Compound  Space group  Case  Method  Result
AsO6SbSr  No. 149  +3% shear strain between [1-100] and [0001]  HSE06+BSE  binding energy of the lowest zero-momentum exciton 0.769 eV; spectral reflectance at 589 nm 10.31 %; optical constant n at 589 nm 1.946
MgCd3SeTe3  P3m1  -  hybrid DFT (HSE06)  calculated smallest direct gap 1.411 eV; hole conductivity effective mass (directional harmonic mean) 0.325 m₀